Simulation summary

Q: What does DD-PBE0 on HSE06 geometries give for Fe on Ga's site next to Li on Ga's site in wurtzite GaN (space group P63mc) (charge -2, spin 5/2, about Cs symmetry, nucleus: Ga with 4 N at 1.93 to 1.96 Å, 3.18 Å from the atom with the most spin, mean of 2 alike) (remark: the isotropic part lacks core polarization)?
A: The isotropic hyperfine parameter a(⁶⁹Ga) is 7.27 MHz and the ⁶⁹Ga anisotropic hyperfine parameter b (A∥ = a + 2b) is 0.83 MHz.

Task: estimate the r²SCAN on HSE06 geometries result for the complex formed by Zn replacing Ga and Al replacing Ga in beta-Ga2O3 (space group C2/m, no. 12) (charge +1, spin 1, on the Ga site with 4 O at a mean 1.84 Å and the Ga site with 6 O at a mean 2.00 Å, about C1 symmetry, nucleus: Ga with 4 O at 1.82 to 1.92 Å, 1.92 Å from the atom with the most spin) (remark: the isotropic part lacks core polarization; in a test radical the isotropic part was over 25% off the all-electron value).
Answer: isotropic hyperfine parameter a(⁶⁹Ga) -31.8 MHz and ⁶⁹Ga anisotropic hyperfine parameter b (A∥ = a + 2b) -0.62 MHz